Simulation summary

| compound | case | theory | remark | electronic energy of the singlet relative to the triplet [eV] |
|---|---|---|---|---|
| gaseous Nb(OEt)2⁻ | triplet, anion of: diethoxoniobium | B2GP-PLYP-D3(BJ)//ωB97X-D3(BJ) | the singlet is spin-contaminated, so the true gap is probably about twice this; spin-contaminated | 0.20 |